Computed values

crystal; space group; system; method; remark; theoretical energy gap [eV]
MgCd₃Zn₃Se₇; R3m; -; revM11; doubtful: the k-mesh, or the interpolation on it, may be too coarse; 10.2
TiNbP₂; P3̄m1; in the TiWP₂ lattice; HISS; -; 0.0